Calculated properties

OH-terminated a-TiO2 (4.1 groups/nm²) following O–H* + Mo[NC(CH3)3]2[N(CH3)2]2(g) → O–Mo[NC(CH3)3]2[N(CH3)2]* + HN(CH3)2(g), reaction Mo(NtBu)2(NMe2)* + H2 → MoH(NtBu)(NHtBu)(NMe2)* (with further changes of bonds), lateral cell area: 1.46 nm²; r2SCAN+rVV10 (remark: not checked against measurements; one patch of a glass that a learned potential made; other bonds change too; the precursor's own reaction is doubtful); activation barrier (from the adsorbed state): 0.63 eV; transition-state energy (relative to the separated reactants): 0.45 eV; reaction energy (from the separated reactants to the adsorbed products, with the surface annealed): -0.96 eV
w-CoO(0001) with a bridging OH density of 5.7 × 10¹⁴ cm⁻² (Co native oxide model), reaction Mo(PhEt)2 → Mo(PhEt)* + PhEt (Mo(PhEt)2 = bis(ethylbenzene)molybdenum), lateral cell area: 1.40 nm²; r2SCAN+rVV10 (remark: this method missed its lab check on barriers; a lower path may exist); activation barrier (from the adsorbed state): 0.98 eV; transition-state energy (relative to the separated reactants): -0.14 eV
bare Co(0001), reaction Ru(cymene)(chd) → Ru(cymene)* + chd* (Ru(cymene)(chd) = (1,3-cyclohexadiene)(p-cymene)ruthenium), 1.47 nm² cell; optB88-vdW//r2SCAN+rVV10 (remark: r2SCAN+rVV10 missed its lab check on barriers; a lower, reacted state exists); activation barrier (from the adsorbed state): 0.89 eV
bare TiN(100) slab, reaction Mn(iPr-amd)2 → Mn(iPr-amd)* + iPr-amd* (Mn(iPr-amd)2 = bis(N,N'-diisopropylacetamidinato)manganese), lateral cell area: 1.78 nm²; r2SCAN+rVV10 (remark: this method missed its lab check on barriers; from a constrained structure, not a true saddle); activation barrier (from the adsorbed state): 1.09 eV; transition-state energy (relative to the separated reactants): -1.48 eV
bare copper(111), reaction Ru(tmm)(CO)3 → Ru(CO)3* + tmm* (Ru(tmm)(CO)3 = tricarbonyl(trimethylenemethane)ruthenium), lateral cell area: 0.88 nm²; rev-vdW-DF2//r2SCAN+rVV10 (remark: r2SCAN+rVV10 missed its lab check on barriers; a lower, reacted state exists; crowded by its periodic images; the saddle covers only part of the step; the saddle may be that of another motion); activation barrier (from the adsorbed state): 0.19 eV
non-crystalline HfO2 with an areal fluorine density of 6.7 atoms nm⁻², reaction MoO2Cl2 → MoO2Cl* + Cl* (with one of the surface's O pulled off it and onto the Mo in the product's settled form), lateral cell area: 1.19 nm²; r2SCAN+rVV10 (remark: this method missed its lab check on barriers; includes a rearrangement of the surface; one patch of a glass that a learned potential made; the slab has a lower form); activation barrier (from the adsorbed state): 0.57 eV
amorphous Ta2O5 with 4.7 OH per nm² after RuCp2 chemisorption by O-H* + RuCp2 → O-Ru(C5H5)* + CpH, reaction Ru(C5H5)* + H2 → RuH(C5H5)* + H* (with that H on an atom that held the fragment), lateral cell area: 1.27 nm²; ωB97M-V//r2SCAN+rVV10 (remark: not checked against measurements; a bond of the adsorbed molecule is much longer than in the gas; one patch of a glass that a learned potential made; the adsorbed and transition states count from slightly different forms of the surface; the slab has a lower form); activation barrier (from the adsorbed state): 1.33 eV
fully H-covered 4H-SiC(0001) with one adatom on each top Si site, reaction Si-H* + Ru(dmbd)(CO)3 → Si-Ru(CO)3(dmbd·H)* (Ru(dmbd)(CO)3 = tricarbonyl(2,3-dimethylbutadiene)ruthenium), lateral cell area: 0.98 nm²; ωB97M-V//r2SCAN+rVV10 (remark: r2SCAN+rVV10 missed its lab check on barriers; on the hexagonally stacked one of this polytype's two terraces); activation barrier (from the adsorbed state): 2.31 eV; transition-state energy (relative to the separated reactants): 1.76 eV
bare Ru(0001), reaction Hf(OiPr)4 → C12H27HfO4* + H* (by C-H scission; Hf(OiPr)4 = tetraisopropoxohafnium) at a full inhibitor layer of (dimethylamino)trimethylsilane (bound by SiMe3(NMe2) → SiC5H14N* + ½ H2; 1.9 per nm²), 1.57 nm² cell; rev-vdW-DF2//r2SCAN+rVV10 (remark: not checked against measurements; an unconfirmed saddle; the inhibitors move aside, over an unknown barrier); activation barrier (from the adsorbed state): 0.96 eV
amorphous WO3 with 4.1 OH per nm² (a model of tungsten's native oxide), carrying the product of O-H* + Mo(cht)(CO)3 → O-Mo(CO)3(cht·H)*, reaction Mo(CO)3(cht·H)* + H2 → Mo(CO)2(cht·H)(H2)* + CO, lateral cell area: 1.46 nm²; HSE06-D3(BJ)//r2SCAN+rVV10 (remark: not checked against measurements; one patch of a glass that a learned potential made; the precursor's own reaction is doubtful); activation barrier (from the adsorbed state): 1.39 eV; transition-state energy (relative to the separated reactants): 1.27 eV; reaction energy (from the separated reactants to the separated products): 0.74 eV
Si0.5Ge0.5(100)-(2×1), with one H on each dimer atom, reaction Ge-H* + MoO2Cl2 → Ge-MoO2Cl* + HCl, 1.22 nm² cell; r2SCAN+rVV10 (remark: this method missed its lab check on barriers; one random arrangement of the alloy); activation barrier (from the adsorbed state): 1.14 eV; transition-state energy (relative to the separated reactants): 0.68 eV
disordered RuO2 layer on Ru(0001), with 3.8 OH per nm² (a model of ruthenium's native oxide), carrying the product of O-H* + MoOF4 → O-MoOF3* + HF, reaction MoOF3* + H2 → MoHOF2* + HF, lateral cell area: 1.57 nm²; rev-vdW-DF2//r2SCAN+rVV10 (remark: not checked against measurements; its electronic state is in doubt; one patch of a glass that a learned potential made); activation barrier (from the adsorbed state): 1.53 eV; transition-state energy (relative to the separated reactants): 1.45 eV; reaction energy (from the separated reactants to the adsorbed products): 0.90 eV; reaction energy (from the separated reactants to the separated products): 1.11 eV; desorption energy of the gaseous product: 0.21 eV